First-principles data

Formula	System	Method	Remark	Result
(-111)-oriented monoclinic HfO2 after surface hydroxylation (2.3 × 10¹⁴ terminal and 2.3 × 10¹⁴ bridging OH groups/cm²)	C atom (bonded to H, 2 C and Hf; one of 10 alike) of intact adsorbed HfCp2Me2, surface concentration Γ = 0.76 nm⁻²	PBEsol ΔSCF on r2SCAN+rVV10 geometries	not checked against measurements	core-level C 1s binding-energy shift (relative to C bonded to H, 2 C and Hf in gaseous HfCp2Me2) -0.16 eV
(101) face of alpha-cristobalite SiO2 carrying 4.9 hydroxyls per square nanometre as single silanols	C atom (in C6H16HfN2O; bonded to 3 H and C; one of 2 alike) of the adsorbed product of the step O-Hf(NEtMe)3* + O → O-HfO(NEtMe)2* + NEtMe (earlier: Hf(NEtMe)4 binds at O-H and loses NEtMe as HNEtMe), surface concentration Γ = 0.61 nm⁻²	HSE06 ΔSCF on r2SCAN+rVV10 geometries	not checked against measurements; the product may have lower forms	core-level C 1s binding-energy shift (relative to C bonded to 3 H and C in gaseous Hf(NEtMe)4) 0.18 eV